DFT results

crystal  symmetry  functional  result
Np₃Rh₄P₄  No. 71  r²SCAN  cell volume per atom 16.9 A^3/atom
Li₃U₂HfS₆  No. 12  HSE06  calculated band gap 0.00 eV